Q: What does r2SCAN+SOC give for the (0001) surface plane of TaCs2Br6 (P-3m1, #164) (12.5 Å thin film)?
A: The near-Fermi-level density of states (DOS, window half-width ≈ 0.2 eV) is 0.994 states/eV per atom.

Q: What does DFT-HSE06 give for the (001) surface plane of NiInO3 (Pnma, #62) (7.6 Å thin film)?
A: The largest single-site spin moment (m_max) is 1.028 Bohr magnetons.

Q: What does SevenNet-l3i5 (machine-learned potential) give for AlCu2Ta (P4mm, #99) (remark: without LO-TO splitting)?
A: The maximum zone-center phonon frequency (no LO-TO splitting) is 332 1/cm.

Task: estimate the DFT-r2SCAN result for Ag substituting for Pb (Ag_Pb) in Pb2Pt (I4/mcm, #140) (substituted fraction x = 1/16).
Answer: near-Fermi-level density of states (DOS, window half-width ≈ 0.4 eV) 0.463 states/eV per atom

Task: estimate the DFT-PBEsol result for AgLaSrSTe2 (Cmcm, #63).
Answer: B0 47 GPa

Task: estimate the DFT-HSE06 result for SnCd3S2TeSe (Pmm2, #25).
Answer: theoretical Eg 0.0 eV

Task: estimate the DFT-r2SCAN result for the (010) surface plane of IrSr2Ge (Amm2, #38) (11.8 Å thin film).
Answer: vacuum work function 3.1 eV

Q: What does DFT-PBEsol give for the (100) surface plane of Ag3W5 (Immm, #71) (8.3 Å thin film)?
A: The vacuum work function is 4.3 eV.

Task: estimate the vdW-DF-C09 result for a sheet of CrSb3S8 (R-3m, #166) (1-layer-thick film).
Answer: vacuum work function 5.5 eV

Task: estimate the DFT-PBEsol result for Hf substituting for Fe (Hf_Fe) (next to 4 Fe and 4 Si) in gupeiite (Fe3Si) (substituted fraction x = 1/24).
Answer: near-Fermi-level density of states (DOS, window half-width ≈ 0.4 eV) 0.815 states/eV per atom, spin polarization ratio near the Fermi energy 15.46 %, total magnetization of the cell 35.97 Bohr magnetons and largest single-site spin moment (m_max) 2.504 Bohr magnetons

Q: What does DFT-PBEsol give for Sc substituting for Ru (Sc_Ru) in tetragonal perovskite RuSrO3 (I4/mcm, #140) (substituted fraction x = 1/8)?
A: The near-Fermi-level density of states (DOS, window half-width ≈ 0.4 eV) is 0.507 states/eV per atom, the spin polarization ratio near the Fermi energy is -5.28 %, the total magnetization of the cell is 11.53 Bohr magnetons and the largest single-site spin moment (m_max) is 1.173 Bohr magnetons.

Q: What does r2SCAN+SOC give for a neutral vacant Ga site (Va_Ga) (next to 2 Fe and 9 Ga) in Ga12FeMn (Amm2, #38) (supercell size: 28 atoms)?
A: The near-Fermi-level density of states (DOS, window half-width ≈ 0.4 eV) is 0.337 states/eV per atom.

Q: What does MACE-MPA-0 (machine-learned potential) give for the (100) surface plane of Rh2TiSi (I4/mmm, #139) (3.9 Å thin film)?
A: The surface energy γ is 1.8 J/m².

Task: estimate the DFT-HSE06 result for the (11-20) surface plane of SnGa2Au2Sr (P-3m1, #164) (6.8 Å thin film).
Answer: theoretical Eg 0.0 eV

Task: estimate the HISS result for a neutral La antisite on the Mg site (La_Mg) in Au2PdLa3Mg3 (P31m, #157) (supercell size: 54 atoms).
Answer: near-Fermi-level density of states (DOS, window half-width ≈ 0.4 eV) 0.698 states/eV per atom

Task: estimate the DFT-r2SCAN result for CrNi12Ge5 (P-62m, #189) (dopants far apart).
Answer: near-Fermi-level density of states (DOS, window half-width ≈ 0.4 eV) 0.659 states/eV per atom, spin polarization ratio near the Fermi energy 11.94 %, total magnetization of the cell 8.516 Bohr magnetons, largest single-site spin moment (m_max) 3.041 Bohr magnetons and energy change ΔE on forming the pair from isolated defects 0.119 eV

Task: estimate the SG4 result for a neutral vacant Rh site (Va_Rh) (next to 2 Ga, 8 Rh and 2 V) in GaRh6V (P4/mmm, #123) (supercell size: 32 atoms).
Answer: near-Fermi-level density of states (DOS, window half-width ≈ 0.4 eV) 0.971 states/eV per atom

Q: What does DFT-PBEsol give for a neutral Se vacancy (site 2 of 2) in MgCd4S3Se2 (P1) (30-atom cell)?
A: The average outward breathing displacement of the defect's nearest neighbours is -0.511 Å and the maximum host-atom displacement is 0.704 Å.

Task: estimate the r2SCAN+D4 result for the (100) surface plane of Zn2CdSeTe2 (I-4m2, #119) (10.7 Å thin film).
Answer: surface energy γ 0.4 J/m²

Task: estimate the SOGGA11 result for a neutral vacant U site (Va_U) in SnPdU (P63/mmc, #194) (supercell size: 36 atoms).
Answer: near-Fermi-level density of states (DOS, window half-width ≈ 0.4 eV) 1.595 states/eV per atom, spin polarization ratio near the Fermi energy 31.58 %, total magnetization of the cell 23.21 Bohr magnetons and largest single-site spin moment (m_max) 2.131 Bohr magnetons

Task: estimate the DFT-PBEsol result for a neutral vacant Mn site (Va_Mn) (site 1 of 4) in Mn8NbHf3 (R3m, #160) (36-atom host supercell, chemical potentials taken from the elemental phases).
Answer: E_form 2.6 eV

Q: What does DFT-PBEsol give for a neutral vacant W site (Va_W) (site 3 of 3) in MoW6Nb (P4/mmm, #123) (supercell size: 32 atoms)?
A: The near-Fermi-level density of states (DOS, window half-width ≈ 0.4 eV) is 0.514 states/eV per atom.

Q: What does vdW-DF-C09 give for Zr6N5 (C2/m, #12) (remark: doubtful: it includes the strain energy of another functional's geometry)?
A: The ΔEf is -2.1 eV/atom.

Q: What does DD-r2SCANH give for CuBaAs (P213, #198)?
A: The theoretical maximum bandgap in the neighbourhood of the Fermi energy is 1.368 eV and the theoretical energy gap between occupied and unoccupied states is 1.368 eV.